* 4H-SiC, Mg substitutional on Si adjacent to F at an interstitial site (Mg_Si–Fᵢ), 4H polytype, charge 0, spin 1/2, on the quasi-cubic site of Si, about Cs symmetry, nucleus: C with 4 Si at 1.86 to 1.89 Å, 2.92 Å from the atom with the most spin, mean of 2 alike: DD-PBE0 on HSE06 geometries isotropic ¹³C hyperfine coupling a 5.06 MHz, axial ¹³C hyperfine coupling b (A∥ = a + 2b) 2.44 MHz, net spin on the atom (in its Voronoi cell) 0.018 electrons
* C (space group Fd-3m), Mg on C's site next to Sn on C's site, charge +1, spin 1/2, about Cs symmetry, nucleus: C with 4 C at 1.52 to 1.55 Å, 2.37 Å from the atom with the most spin, mean of 4 alike: r²SCAN on HSE06 geometries (remark: in a test radical the isotropic part was over 25% off the all-electron value) isotropic ¹³C hyperfine coupling a 8.31 MHz, axial ¹³C hyperfine coupling b (A∥ = a + 2b) 2.55 MHz